Simulation summary

diamond cubic Si, Ta at an interstitial site, in its lowest form at each charge by r2SCAN (remark: the spin is unsure) → ε(+1/0) − Ev 0.35 eV, pressure coefficient of ε(+1/0) − EV -15 meV/GPa, rate of change with pressure of EC − ET for the (+1/0) level -2 meV/GPa; vs measured: Si (Fd-3m): defect level below the conduction band 0.58 eV (for Ta, donor, probably interstitial)
Ru atom dissolved interstitially in amorphous Zn2SiO4, mean over cells' lowest sites by PBEsol on r²SCAN geometries (remark: not checked against measurements; a learned potential made the glass) → ε(+4/+3) − Ev 0.38 eV, ε(+3/+2) − Ev 1.06 eV, ε(+2/+1) − Ev 1.13 eV, ε(+1/0) − Ev 1.87 eV